DFT results

At the DFT (r2SCAN) level, Ti₂W₃Al (space group R3̄m, no. 166) shows a formation energy from the elements of 0.02 eV atom⁻¹. According to hybrid DFT (HSE06), Si₂OS₃ (space group P4̄n2, no. 118) has a calculated VBM–CBM gap of 3.80 eV. At the r²SCAN+D4 level, NbH(011̄5) (space group R3̄m, no. 166) shows a vacuum work function of 4.03 eV. According to DFT (r2SCAN), Tl₂Pb₄Mg₃Ge₄S₁₆ (space group I4̄2d, no. 122) (temperature: 300) has a r2SCAN-BTE phonon thermal conductivity at 300 K, maximised over all directions of 0.35 W/(m·K), a direction-averaged phonon thermal conductivity of the isotopically pure crystal at 300 K from the Boltzmann transport equation with r2SCAN of 0.34 W/(m·K), a τ_4ph⁻¹/τ_tot⁻¹ for heat-carrying modes (r2SCAN-BTE, T = 300 K) of 25.9 %, a thermal-conductivity-weighted median phonon mean free path at 300 K from r2SCAN BTE calculations of 6.9 nm, a lattice contribution to the thermal conductivity along a at 300 K (Boltzmann transport, r2SCAN functional) of 0.35 W/(m·K) and a κL along b at 300 K (r2SCAN, phonon BTE) of 0.35 W/(m·K). According to DFT (r2SCAN), Li2La2PdPt3O8 (space group Pmm2) has a calculated density of 9.25 g/cc, a decomposition energy ΔEd (compound minus competing phases) of 48 meV/atom and a cohesion energy of 5.29 eV atom⁻¹. According to DFT (PBEsol), Mg3Ir2 (space group I4/mmm) has a K0 of 106 GPa. According to DFT (r2SCAN), Sc₃Se₂S₂ (space group C2/m, no. 12) has a volume per atom of 21.3 A^3/atom. According to r²SCAN with spin-orbit coupling, SrWON₂ (space group Pca2₁, no. 29) has a Rashba-like share of the spin pattern at the bottom of the conduction band (r2SCAN meta-GGA) of 2 %, a uniaxial spin fraction at the CB edge (r2SCAN) of 64 %, an overall weight of one spin axis in the CB-edge spin texture with the r2SCAN meta-GGA of 52 % and a valley splitting at the valence band maximum (r2SCAN) of 0.000 meV.